Simulation summary

WSi3O8 (space group No. 21) by SOGGA11 (remark: doubtful: the cell and its end members may not have kept one structure) => mixing enthalpy with respect to I41/amd WO2 and I41/amd SiO2 249.6 meV per atom
W3SiO8 (space group No. 21) by WC (remark: doubtful: it includes the strain energy of another functional's geometry) => mixing enthalpy with respect to I41/amd WO2 and I41/amd SiO2 67.71 meV per atom